DFT results

formula & system & theory & remark & result \\
\hline
Ti-for-Pt substitution at the PtSi/Si interface, PtSi(001) ∥ Si(001) & 0.84 × 10¹⁴ atoms per square centimeter & HSE06 & an idealized interface; the same calculation in r2SCAN failed its lab check & energy on the Pt site in the fourth atomic layer of PtSi relative to the main interface site 0.00 eV; energy difference ΔE (Pt site in the bulk-like region of PtSi minus main interfacial site) 0.93 eV \\
Pt substituting for Ni at the NiSi(101)/Si(111) interface & 1.95 × 10¹⁴ atoms per square centimeter & HSE06 & an idealized interface; the same calculation in r2SCAN failed its lab check & relative energy (Ni site in the 2nd atomic layer of NiSi vs. main interface site) 0.00 eV; energy difference ΔE (Ni site in the bulk-like region of NiSi minus main interfacial site) 0.22 eV \\
platinum contact on GaN, Pt(001)/GaN(0001), with selenium on the nitrogen site at the interface & 1.42 × 10¹⁴ atoms per square centimeter & r2SCAN & a lone dopant may differ; an idealized interface; this method failed its lab check on Si and Ge & energy difference ΔE (N site in the bulk-like region of GaN minus main interfacial site) 2.23 eV; E(N site, 6th atomic layer of GaN) − E(main interface site) 1.62 eV; energy on the N site in the fourth atomic layer of GaN relative to the main interface site 1.16 eV; relative energy (N site in the 2nd atomic layer of GaN vs. main interface site) 0.00 eV \\
Cu as an interstitial at the interface of SiO2 on Si(001), abrupt model & 1.69×10¹⁴ per cm² & r2SCAN & a nearly equal site gives another shift; energies inside the oxide are probably several eV too high; an idealized interface; this method failed its lab check & energy of an interstitial in bulk Si relative to the main interface site -0.10 eV; energy difference, interfacial interstitial minus principal interface site 0.00 eV; energy difference ΔE (O site in the bulk-like region of SiO2 minus main interfacial site) 1.21 eV; E(interstitial in SiO2 bulk) − E(main interface site) 1.79 eV \\
P in place of Ge at the interface of NiGe(212) on Ge(001) & 1.55×10¹⁴ per cm² & r2SCAN & the contact is strongly strained; an idealized interface; this method failed its lab check & energy with respect to the main interfacial site when replacing Ge in the germanium interior 1.24 eV; E(Ge site, 7th Ge atomic layer) − E(main interface site) 1.05 eV; relative energy (Ge site in the 3rd Ge atomic layer vs. main interface site) 0.53 eV; energy difference ΔE for Ge-site substitution in the first Ge atomic layer, measured from the main interface site 0.16 eV; relative energy (Ge site in the 2nd atomic layer of NiGe vs. main interface site) 0.00 eV; energy on the Ge site in the third NiGe atomic layer relative to the main interface site 0.21 eV \\
Si(001)/ZrSi2(010) heterointerface with Ga atoms occupying Si sites & 1.69 × 10¹⁴ atoms per square centimeter & r2SCAN & the contact is strongly strained; a lone dopant may differ; an idealized interface; this method failed its lab check & energy on the Si site in the third ZrSi2 atomic layer relative to the main interface site 0.01 eV; energy difference ΔE (Si site in the bulk-like region of ZrSi2 minus main interfacial site) -0.14 eV \\
Se_As or Se_P at the In0.5Ga0.5P/GaAs(001) interface & 1.56 × 10¹⁴ atoms per square centimeter & HSE06 & - & energy difference ΔE (As site in the bulk-like region of GaAs minus main interfacial site) 0.11 eV; ΔE vs. main interface site (As site, GaAs atomic layer 1) 0.05 eV; relative energy (P site in the 2nd atomic layer of In0.5Ga0.5P vs. main interface site) 0.00 eV; energy difference ΔE (P site in the bulk-like region of In0.5Ga0.5P minus main interfacial site) -0.01 eV \\
Sn in place of Ge or Si at the interface of Ge on Si(111) & 1.95×10¹⁴ per cm² & r2SCAN & - & energy with respect to the main interfacial site when replacing Si in the silicon interior 0.06 eV; relative energy ΔE (Si site, Si atomic layer 6, main interface site = 0) 0.06 eV; relative energy (Si site in the 3rd Si atomic layer vs. main interface site) 0.06 eV; site energy when replacing a host atom in the second silicon atomic layer, with the main interface site taken as zero 0.07 eV; energy difference ΔE for Si-site substitution in the first Si atomic layer, measured from the main interface site 0.00 eV; site energy when replacing a host atom in the second germanium atomic layer, with the main interface site taken as zero 0.07 eV \\